* bare m-ZrO₂(1̄11) surface, surface Zr atom (bonded to 6 O, and to Cl of the adsorbate; 1.3 Å below the adsorbate-free surface's top heavy atom; one of 4 alike) beside the adsorbed product of the step TiCl3* → TiCl2* + Cl* (earlier: TiCl4 dissociates at its bond to Cl), surface concentration Γ = 0.75 nm⁻²: r²SCAN on r²SCAN+rVV10 geometries (remark: the product may have lower forms) atoms-in-molecules (AIM) charge on Zr in the ground state 2.62 e, QTAIM charge of Zr in the presence of the core hole, including the hole's charge 2.65 e, max–min spread in initial-state Zr 3d5/2 chemical shifts among like atoms 0.35 eV
* cubic indium oxide, Mg_In-Zr_In pair, charge 0, on the In site with 6 O at 2.18 Å and the In site with 6 O at 2.13 to 2.23 Å, atom: Zr with 6 O at 2.05 to 2.20 Å, part of the defect: r²SCAN QTAIM atomic charge of Zr in the ground state 2.63 e
* orthorhombic Hf₀.₅Zr₀.₅O₂ MIM structure with W(001) electrodes, Zr atom (bonded to 6 O at 2.08 to 2.32 Å; 2.0 Å from the defect's centre; 5.0 Å into the orthorhombic Hf0.5Zr0.5O2 from the electrode's outer plane that the polarization points towards) at an O vacancy (4.1 Å into the orthorhombic Hf0.5Zr0.5O2 from the electrode's outer plane that the polarization points towards) in a stack: r²SCAN (remark: one small model of the interface) zirconium net charge from Bader partitioning of the ground-state density 2.21 e
* HfZrO₄ (HZO) in Pc, Ag_Hf, -1 charge state, polar o-phase, Hf and Zr ordered on alternate (001) planes: r²SCAN Bader effective charge of an individual Zr atom at a distance of 3.3 Å from the defect center 2.66 e, Bader effective charge of an individual Zr atom at a distance of 3.4 Å from the defect center 2.67 e, Bader effective charge of an individual Zr atom at a distance of 3.5 Å from the defect center 2.67 e, Bader effective charge of an individual O atom at a distance of 3.6 Å from the defect center -1.32 e, Bader effective charge of an individual Hf atom at a distance of 3.6 Å from the defect center 2.65 e, average net Bader charge of 2 zirconium atoms at a distance of 3.6 Å from the defect centre 2.66 e
* lone zirconium atom on a free-standing one-layer 1T-PtSe₂ membrane with two Se vacancies, one in each face and as near each other as possible, in its adsorbed configuration: r²SCAN+rVV10 Q_B(Zr) 1.72 e, Hirshfeld magnetic moment of Zr 0.00 Bohr magnetons, spin moment of the whole cell (N↑ − N↓) 0.0 Bohr magnetons, closest Zr–Pt distance 2.50 angstrom
* MoC in P-6m2, Zr on Mo's site: r²SCAN net Bader charge of zirconium 1.82 e, atomic magnetic moment of zirconium 0 Bohr magnetons, defect relaxation volume 5.4 Å³, nearest Zr–C separation 2.28 angstrom, nearest Zr–Mo separation 2.83 angstrom